DFT results

compound  symmetry  system  functional  work function Φ [eV]
LaSi3Ta  P63/mmc  (0001) slab  DFT (r2SCAN)  3.3
Ta4W  I4/m  (110) slab  DFT (r2SCAN)  3.9
Ta5W4  I4/mmm  (310) slab  r2SCAN+rVV10  4.1
Cu2InSSe2  C2/m  (110) slab  DFT (r2SCAN)  5.4
HfIrZr  Pnma  (001) slab  DFT (r2SCAN)  3.4
Pd6Pt3Ga  P21/m  (31-1) surface  DFT (r2SCAN)  5.2
B3Mn2  Cmcm  (010) slab, no spin  DFT (r2SCAN)  4.8
BiInO2  P63/mmc  (21-30) slab  DFT (r2SCAN)  3.8
Al2OTi3  P4132  (100) slab  DFT (r2SCAN)  3.8
CGa3Zr5  P63/mcm  (10-10) slab  DFT (r2SCAN)  4.7
Ga2Hf  I41/amd  (116) slab  DFT (r2SCAN)  4.3
Ge2InPd7  I4/mmm  (112) slab  DFT (r2SCAN)  4.6
δ-AuSn  P63/mmc  (20-21) slab  RPBE  4.2
MgTi4N5  I4/m  (001) surface  DFT (r2SCAN)  2.7
AgMgPd2  I4/mmm  (101) slab  DFT (PBEsol)  4.5
TiPdCu2  Pmmn  (100) surface  DFT (r2SCAN)  4.7
V4SiC3  P63/mmc  (10-10) surface  DFT (r2SCAN)  4.2
Co2GaHo2  Immm  (001) slab  DFT (r2SCAN)  2.2
KSn3Te4  Cmmm  (110) slab  r2SCAN+rVV10  3.0
AlC3Ti4  P63/mmc  (10-10) slab  DFT-LDA  4.2
D019 Fe3Ga  -  (21-30) slab  DFT (r2SCAN)  4.3
Ge4Sr3Zn4  Immm  (013) slab  r2SCAN+rVV10  3.1
SbSc3Se2  P-3m1  (01-12) slab  DFT (r2SCAN)  3.3
S4Se2Zr5  C2/m  (10-1) slab  DFT (r2SCAN)  3.5